YFe2Ga [Pmma] | r2SCAN | mean Bader effective charge QB of Y 1.57 e | mean Bader effective charge QB of Fe -0.33 e | mean Bader effective charge QB of Ga -0.91 e